Q: What does HISS give for an O vacancy with added NH near the a-HfO<sub>2</sub>/a-InGaZn<sub>4</sub>O<sub>7</sub> interface (d<sub>int</sub> = 0.2 Å (in a-HfO<sub>2</sub>, from interface #1)) (remark: one site in one model; the glass itself may hold the carrier; the passivant doesn't stay bonded at the defect; includes a wider rearrangement of the stack; the same calculation in HSE06 missed its lab check)?
A: The +3/0 trap level above the valence band edge of amorphous InGaZn<sub>4</sub>O<sub>7</sub> is 2.50 eV.

Task: estimate the HISS result for complex of one oxygen vacancy and 2 hydrogen atoms near the a-Al<sub>2</sub>O<sub>3</sub>/a-InGaZn<sub>4</sub>O<sub>7</sub> interface (d<sub>int</sub> = 0.2 Å (in a-Al<sub>2</sub>O<sub>3</sub>, from interface #1)) (remark: one site in one model; one charge is only metastable; its depth differs with its charge; the same calculation in HSE06 missed its lab check).
Answer: +2/+1 trap level above the valence band edge of amorphous InGaZn<sub>4</sub>O<sub>7</sub> 6.12 eV and +2/0 trap level above the valence band edge of amorphous InGaZn<sub>4</sub>O<sub>7</sub> 3.49 eV